{"compound": "fluorosilicate glass (SiOF) with 7% F (modelled as Si36F8O68)", "system": "reaction Si-O + HBr → Si-Br + H-O of one molecule with one Si-O bond, lowest found in a search over such bonds", "method": "r2SCAN+rVV10", "remark": "barely checked against measurements; the glass is a bond-switching model; probably about 0.2 eV too low, to judge by coupled cluster on molecules", "ETS (vs. free gas + empty glass) [eV]": 0.95}